ZnCd3Te4 (space group Pm-3m) was studied in HSE06, where its calculated VBM–CBM gap equals 0.0 eV.
Within r²SCAN, MgIrNiGa (space group F-43m) is found to have a compression modulus of 171 GPa.